Computed values

* O vacancy near the Al₂O₃/cation-terminated In₀.₅Ga₀.₅As(001) interface, 5.8 Å into the amorphous Al2O3 from interface 1, the upper cation-terminated (001) face of In0.5Ga0.5As against Al2O3, total charge +1, reaction: H in the O vacancy → the vacancy + H on a nearby anion: DFT-HSE06 (remark: one path at one site in one model; not checked against measurements) barrier for the forward reaction 2.40 eV
* bare W(110), tetrakis(tert-butoxo)hafnium adsorbed on a full inhibitor layer of (dimethylamino)trimethylsilane (bound by SiMe3(NMe2) → SiC5H14N* + ½ H2; 2.0 per nm²), less one molecule per cell,, 1.48 nm² cell, gas at 10 Pa: transition-state theory on optB88-vdW//r2SCAN+rVV10 (remark: not checked against measurements; with estimated vibrations) log10 of the equilibrium fractional coverage of the molecular (non-dissociated) precursor state at 250 °C, ignoring its reactions -2.2
* reaction Mo(CH2CHCH2)Cp(CO)2* → MoCp(CO)2* + CH2CHCH2* on Mo(110) precovered with 11.4 H per nm², surface cell area 1.75 nm²: optB88-vdW//rev-vdW-DF2 (remark: the same calculation in rev-vdW-DF2 missed its lab check on clean surfaces' barriers; an adsorbed state may be short-lived; the path may rise further; only an estimate, as no saddle converged) intrinsic activation energy of the surface step, from the adsorbed reactant 0.25 eV
* Si3≡C• dangling bond near the SiO₂/4H-SiC polar-face interfaces, model 3, 0.9 Å into the 4H-SiC from its (0001̄) carbon-face interface with SiO₂ (interface 2): HISS (remark: one site in one model; one charge is only metastable; the same calculation in HSE06 failed its lab check) Et − Ev (+1/0), 4H-SiC -0.13 eV
* wurtzite ZnO with 4.17% Li and 4.17% B on the cation sublattice, unstressed single-domain crystal, disorder represented by a single Zn₄₄Li₂B₂O₄₈ quasirandom cell: DFT-HSE06 (remark: not checked against measurements) e33 piezoelectric coefficient 1.11 C m⁻², e31 piezoelectric coefficient -0.54 C m⁻², e15 piezoelectric coefficient -0.42 C m⁻², effective piezoelectric stress coefficient e31,f of a clamped film -1.04 C m⁻²
* tantalum disilicide (space group P6₂22), neutral V_Si center, referenced to elemental Si: PBEsol on rescaled r2SCAN geometries (remark: not checked against measurements) formation energy E_f 2.31 eV
* Ta replacing one Si atom in the outermost atomic layer of the Si-terminated (112) surface of tetragonal MoSi₂: rev-vdW-DF2 height of Ta relative to the top atomic plane of the clean surface 0.07 angstrom, Ta displacement from the ideal lattice site 0.19 angstrom, Ta–Si nearest-neighbour distance 2.59 angstrom, Ta–Mo nearest-neighbour distance 2.60 angstrom, partial charge on Ta from Bader analysis 0.75 e, largest atomic displacement in the host lattice 0.17 angstrom
* reaction [Bi(OH)(H₂O)₅]²⁺ ⇌ [Bi(OH)₂(H₂O)₄]⁺ + H⁺ in aqueous solution: LC-ωPBE-D3(BJ)/SMD//B3LYP-D4 with no outer waters and a literature proton hydration energy (remark: the same calculation in ωB97M-V/SMD missed its lab check; the method's mean absolute error on like measurements is 4.1 log units) −log₁₀ Ka (T = 25 °C) 2.8
* Si₄O₅N₂ on (001)-oriented Si, Si dangling bond (backed by three Si, a centre of the Pb family) with added OH near the interface, depth in Si = 0.9 Å, relative to interface 1: HISS (remark: one site in one model; shallow levels aren't counted; a lower structure may be missing) charge state stable for all Fermi levels in the Si band gap 0.00 e
* zincblende cadmium monosulfide (space group F4̄3m), Ruᵢ center: r2SCAN with HSE06 band edges (remark: a lower state may be missing; a further charge may be stable) lower end of the stable charge-state range 0.00 e
* the gas-phase reaction Sn(SMe)4 → Sn(SMe)3 + SMe: ωB97M-V//PBE0-D3(BJ) (remark: not checked against measurements) bond-breaking enthalpy at 298 K 273.7 kJ mol⁻¹, free energy change ΔG for the reaction at 298 K, 1 bar 219 kJ mol⁻¹, free energy change ΔG for the reaction at 500 K, 1 bar 179 kJ mol⁻¹, free energy change ΔG for the reaction at 700 K, 1 bar 139 kJ mol⁻¹
* GaN in the B4 (wurtzite) structure, single-domain (0001) epitaxial film, +3% in-plane biaxial strain: r2SCAN+rVV10 clamped-ion contribution to the piezoelectric constant e33 -0.76 C m⁻², e33, ionic part 1.90 C m⁻², C33 (clamped-ion) 419 GPa